Computed values

HSE06 hybrid DFT run on monoclinic zirconium dioxide (P21/c), (v_O–Y_Zr) defect complex, charge 0, spin 1/2, on the O site with 3 Zr at a mean 2.09 Å, about C1 symmetry, nucleus: Y with 6 O at 2.16 to 2.29 Å, part of the defect, 4.08 Å from the atom with the most spin finished: net unpaired spin inside the atomic Voronoi polyhedron = 0.144 electrons, PAW-sphere s spin population of the atom = 0.008 electrons, p-orbital spin population in the atom's PAW sphere = 0.027 electrons, d-orbital spin population in the atom's PAW sphere = 0.042 electrons, atomic f spin population ρf (PAW sphere) = 0.003 electrons